hexagonal Zr3NbMg2C2 (P-6m2, no. 187) / PBEsol / formation energy: -0.46 eV/atom
C10H4I2N4S4 (P21/c) / rVV10 / formation energy: 0.13 eV/atom